Computed values

regular C-C bond with added F near the interface of SiO2 on the polar faces of 4H-SiC (model 4), interface 1 (SiO2 on the silicon face, (0001), of 4H-SiC), 1.1 Å into the 4H-SiC by r2SCAN (remark: one site in one model; the passivant doesn't stay bonded at the defect; the defect moves or rebonds away from this site; the same calculation in HSE06 missed its lab check) => defect level (+1/-1) above E_V of 4H-SiC 0.76 eV